Computed values

Calculations on the reaction Si-CH3 + HCl → Si-Cl + CH4 of one molecule with one Si-CH3 bond in organosilicate glass (SiCOH) with CH3/Si = 1/3 (Si30C10O55H30 model) (representative scissile bond of 1.84 Å, attacked Si center bearing 3 O and 1 C, departing C bearing 3 H and 1 Si, angled 107°, 113° and 114° from that bond) with r2SCAN+rVV10 (remark: the glass is a bond-switching model) yield a computed HOMO–LUMO gap at Γ of the initial molecule-free cell of 6.27 eV, a computed Eg(Γ) of the cell in the reactant complex of 6.27 eV, a computed band gap Eg at Γ for the transition structure of 5.06 eV and a computed Γ-point electronic gap of the cell in the reaction's final state of 6.32 eV.
Calculations on the reaction La-O + HF → La-F + H-O of one molecule with one La-O bond in amorphous La2O3 (at one 2.39 Å bond picked for a low transition state and for a low product, with the attacked La bonded to 6 O, and the leaving O to 3 La at angles of 105° and 106° to the bond) with r2SCAN+rVV10 (remark: a learned potential made the glass) yield a computed HOMO–LUMO gap at Γ of the initial molecule-free cell of 3.77 eV.